Calculated properties

Ba3Br2O6Se2 (C2/c) by r2SCAN => cell volume per atom 22 Å³ per atom
zirconium tin chloride (ZrSn2Cl8) (C2/m) by r2SCAN+rVV10 => cell volume per atom 28 Å³ per atom